Calculated properties

| crystal | symmetry | method | elastic constant C44 [GPa] | Poisson's ratio (Hill average) | longitudinal speed of sound in a polycrystal [km/s] | transverse speed of sound in a polycrystal [km/s] | elastic Debye temperature [K] |
|---|---|---|---|---|---|---|---|
| Hg3STe2 | I-4m2, No. 119 | GGA-PBEsol | 17.96 | 0.368 | 2.868 | 1.309 | 139.2 |